First-principles data

We ran LAK on r²SCAN geometries on a Zn atom (bonded to 5 O at 1.89 to 2.36 Å) in amorphous oxide with a metal composition of In:Ga:Zn = 1:1:4 (melt-quench model no. 1, without defects) (remark: such values missed their lab check; a learned potential made the glass; the sign means little, as η is near 1) and found that its ⁶⁷Zn quadrupolar coupling constant C_Q is -30.8 MHz.
When a Zn atom (bonded to 4 O; 3.85 Å from the defect) at an O vacancy (charge +2; the missing O was bonded to 1 In, 1 Ga and 2 Zn; nearest metals In at 2.4 Å, Zn at 2.5 Å, Zn at 2.8 Å, Ga at 3.0 Å and Ga at 3.3 Å) in amorphous oxide with a metal composition of In:Ga:Zn = 1:3:2 is calculated with HSE06 on r²SCAN geometries (remark: such values missed their lab check; a learned potential made the glass), the ⁶⁷Zn quadrupolar coupling constant C_Q is 26.0 MHz.